DFT results

DFT-r2SCAN predicts that D019 Mn₃Ge has an energy gain of noncollinear order over the lowest collinear state of 113.2 meV per magnetic atom, a frozen-geometry noncollinear (NCL) energy gain of 117.4 meV per magnetic atom, a stabilisation energy of non-coplanar magnetic order with respect to the lowest-energy planar or collinear order of 0.0 meV per magnetic atom, a stabilization energy of the most stable spin configuration found, collinear or not, relative to the trial's own configuration of 113.2 meV per magnetic atom, an angle between the nearest non-collinear spins of 120 ° and a net moment per magnetic atom from an unconstrained noncollinear calculation of 0.00 μB.
DFT-r2SCAN predicts that Ag₇Mg₇Fe₃AlO₃F₂₇ (P3, no. 143) has an energy gain of noncollinear order over the lowest collinear state of 19.6 meV per magnetic atom, a frozen-geometry noncollinear (NCL) energy gain of 26.5 meV per magnetic atom, a stabilisation energy of non-coplanar magnetic order with respect to the lowest-energy planar or collinear order of 0.0 meV per magnetic atom, a stabilization energy of the most stable spin configuration found, collinear or not, relative to the trial's own configuration of 19.6 meV per magnetic atom, an angle between the nearest non-collinear spins of 120 ° and a net moment per magnetic atom from an unconstrained noncollinear calculation of 0.00 μB.
DFT-r2SCAN predicts that MnCd (Pm-3m) has an energy gain of noncollinear order over the lowest collinear state of 37.2 meV per magnetic atom, a frozen-geometry noncollinear (NCL) energy gain of 22.2 meV per magnetic atom, a stabilisation energy of non-coplanar magnetic order with respect to the lowest-energy planar or collinear order of 0.0 meV per magnetic atom, a stabilization energy of the most stable spin configuration found, collinear or not, relative to the trial's own configuration of 37.2 meV per magnetic atom, an angle between the nearest non-collinear spins of 99 ° and a net moment per magnetic atom from an unconstrained noncollinear calculation of 2.62 μB.